MgMn3Cr8O16 (space group P-4m2, No. 115) by r2SCAN+U, from the elastic constants => v_L (polycrystal) 7.65 km/s, transverse elastic wave velocity v_t of the polycrystalline material 3.82 km/s, elastic Debye temperature 576 K
CaZnSn2As4 (space group I-4, No. 82) by r2SCAN+rVV10, from the elastic constants => v_L (polycrystal) 3.91 km/s, transverse elastic wave velocity v_t of the polycrystalline material 1.72 km/s, elastic Debye temperature 189 K
alpha-V2O5 (space group Pmmn, No. 59) by r2SCAN+U, from the elastic constants => v_L (polycrystal) 5.72 km/s, transverse elastic wave velocity v_t of the polycrystalline material 3.21 km/s, elastic Debye temperature 425 K
pyrophanite (MnTiO3) (space group R-3, No. 148) by r2SCAN+U, from the elastic constants => v_L (polycrystal) 7.65 km/s, transverse elastic wave velocity v_t of the polycrystalline material 3.88 km/s, elastic Debye temperature 579 K
Sr2TeBr2 (space group P-3m1) by r2SCAN+rVV10, from the elastic constants => v_L (polycrystal) 3.19 km/s, transverse elastic wave velocity v_t of the polycrystalline material 1.63 km/s, elastic Debye temperature 162 K
pyrite-type ZnSe2 (space group Pa-3, No. 205) by r2SCAN, from the elastic constants => v_L (polycrystal) 4.25 km/s, transverse elastic wave velocity v_t of the polycrystalline material 2.26 km/s, elastic Debye temperature 270 K
KAsO3 (space group P-1, No. 2) by r2SCAN, from the elastic constants => v_L (polycrystal) 3.47 km/s, transverse elastic wave velocity v_t of the polycrystalline material 1.84 km/s, elastic Debye temperature 229 K